r²SCAN+SOC predicts that the (001) facet of rubidium permanganate (Pnma) (7.6 Å film) has an IP of 7.8 eV.

PBEsol gives the (100) facet of Au3Ag4In2 (C2/m) (8.8 Å film) (remark: doubtful) an average DOS within approximately ±0.2 eV of the Fermi level of 0.354 states/eV per atom.

PBEsol predicts that a Co atom occupying a Rh lattice site in Rh2ZnGe (P4/mmm) (1 in 16) has an average DOS within approximately ±0.4 eV of the Fermi level of 0.428 states/eV per atom.

WC gives a Co atom occupying a Ni lattice site in LaPdNi3B (P6/mmm) (1 in 18) (remark: doubtful: it includes the strain energy of another functional's geometry) a substitution energy of 0.3 eV.

SOGGA gives MgCdS2 (Cm) an electron effective mass of 0.20 m_e.

SevenNet-l3i5 (machine-learned potential) gives Na2LiNb3Rh3In3 (Imm2) (remark: doubtful: it relaxed to a cell whose proportions differ from the given one's by over 8%) a polycrystalline shear modulus in the Voigt-Reuss-Hill approximation of 25.95 GPa, a VRH Young's modulus of 72.08 GPa, a highest phonon frequency at q = 0 for the cell used in the calculation of 455.4 1/cm, an enthalpy of mixing ΔH_mix from the F-43m end members LiNbRhIn and NaNbRhIn of -18.38 meV per atom, a νH of 0.389 and a polycrystalline longitudinal sound velocity of 4.250 km s⁻¹.

r2SCAN gives a neutral W-on-Pd antisite (site 3 of 5) in WMnPd14 (P4/mmm) (32-atom cell) an average DOS within approximately ±0.4 eV of the Fermi level of 0.786 states/eV per atom, a DOS spin polarization near EF of 0.18 %, a total spin moment per cell of 8.407 μ_B and a highest spin moment of any atom of 4.253 μ_B.

LDA gives a Zr atom occupying a Sn lattice site in rock salt tin telluride (1 in 16) (remark: doubtful) a total spin moment per cell of 0.151 μ_B and a highest spin moment of any atom of 0.101 μ_B.

LAK gives a Cd atom occupying a Li lattice site in antifluorite lithium sulfide (Fm-3m) (1 in 32) a total spin moment per cell of 1 μ_B and a highest spin moment of any atom of 0.252 μ_B.

HSE06 predicts that a neutral Zr vacancy (13-fold site) in Zr3S (P1) (32-atom cell, S-rich) (remark: doubtful: it includes the strain energy of another functional's geometry) has a defect formation enthalpy ΔHf of 0.8 eV.

HISS predicts that the (101) facet of U2N2Te (I4/mmm) (11.0 Å film) has a net magnetization of 0.8 μB/atom.

HSE06 gives the (010) surface of MgZnTe2 (Pna21) (8.9 Å film) an average nearest-neighbor distance ⟨dNN⟩ of 2.646 angstrom, a film thickness (nucleus to nucleus) of 7.205 angstrom and a closest atom–atom distance of 2.575 angstrom.